reaction CO₂* → CO* + O* on Mo(110) precovered with 10.7 CO per nm², lateral cell area: 1.12 nm² / r²SCAN+rVV10//rev-vdW-DF2 (remark: the same calculation in rev-vdW-DF2 missed its lab check on clean surfaces' barriers; any barrier to entering the layer is left out; the saddle is mainly another motion than the bond's breaking; the top lies below the separated reactants or products) / apparent activation energy relative to the gas-phase reactant: -0.17 eV
the reaction Ru(EtCp)(dmpd)* → Ru(dmpd)* + (EtCp)* on Ru(0001) precovered with 0.6 dmpd per nm², 1.59 nm² cell, dmpd: 2,4-dimethylpentadienyl / RPBE//rev-vdW-DF2 (remark: any barrier to entering the layer is left out; DFT didn't follow the whole path; the saddle is mainly another motion than the bond's breaking) / apparent activation energy relative to the gas-phase reactant: 2.38 eV
reaction HI* → H* + I* on Al-terminated θ-CuAl2(001) precovered with 10.9 F per nm², lateral cell area: 1.46 nm² / optB88-vdW//rev-vdW-DF2 (remark: the same calculation in rev-vdW-DF2 missed its lab check on clean surfaces' barriers; the layer has a lower arrangement that the search missed; the surface itself rearranges; counts from the reactant's rearranged layer; the top may be too high, as its layer is in a higher form than the reactant's; the search may have missed a lower arrangement of the layer; may include a further rebuilding of the surface; any barrier to entering the layer is left out; only an estimate, as no saddle converged; the top lies below the separated reactants or products) / apparent activation energy relative to the gas-phase reactant: -0.06 eV
CH₃CH(CH₃)OH(ads) → CH₃C(CH₃)OH(ads) + H(ads) on Rh(111) at a CO precoverage of 9.9 nm⁻², lateral cell area: 1.01 nm² / r²SCAN+rVV10//rev-vdW-DF2 (remark: the same calculation in rev-vdW-DF2 missed its lab check on clean surfaces' barriers; the barrier may be too low, as DFT didn't follow the whole path; any barrier to entering the layer is left out; the slab's lower magnetic state isn't used) / apparent activation energy relative to the gas-phase reactant: -0.28 eV
reaction Ir(EtCp)(cod)* → Ir(cyclo[C(CHCH3)CHCHCHCH])(cod)* + H* on Ir(111) precovered with 5.0 O per nm², 1.61 nm² cell, cod: 1,5-cyclooctadiene / optB88-vdW//rev-vdW-DF2 (remark: the same calculation in rev-vdW-DF2 missed its lab check on clean surfaces' barriers; any barrier to entering the layer is left out) / apparent activation energy relative to the gas-phase reactant: -0.64 eV
the reaction SiFI3* → SiFI2* + I* on Si-terminated C54-TiSi2(111) / RPBE//rev-vdW-DF2 / apparent activation energy relative to the gas-phase reactant: 0.60 eV
Si₂H₆* → SiH₃SiH₂* + H* on the Si-terminated TaSi₂(101̄2) surface / rev-vdW-DF2 (remark: this method missed its lab check; it probably has a faster way to split; the saddle is mainly another motion than the bond's breaking; further bonds break past the saddle) / apparent activation energy relative to the gas-phase reactant: -1.24 eV
elementary step SiFI3* + * → SiI3* + F* on tetragonal MoSi2(112) with Si termination / optB88-vdW//rev-vdW-DF2 (remark: the same calculation in rev-vdW-DF2 missed its lab check; the path may rise further; a lower path, on which other bonds change too, may exist; the barrier may be far too high, as the path may not begin at the reactant's lowest pose; only an estimate, as no saddle converged) / apparent activation energy relative to the gas-phase reactant: -0.02 eV